Simulation summary

CoSi2 [Fm-3m], free-standing 3.07 nm thick (111) film, 30 atomic layers, both faces Si-terminated and cut 0.77 Å above the next Co layer, with 8.2 H atoms/nm² adsorbed in an ordered layer on the top face, 300 K, current along [10-1], by projection on atomic spheres; r²SCAN; percentage of ballistic conductance due to states more than 75% localized within 5 Å of the surface 4 %
cubic NiAl [#221], free-standing 3 nm thick (100) film, 21 atomic layers, both faces Al-terminated, 300 K, current along [010], by projection on atomic spheres; r²SCAN; percentage of ballistic conductance due to states more than 75% localized within 5 Å of the surface 4 %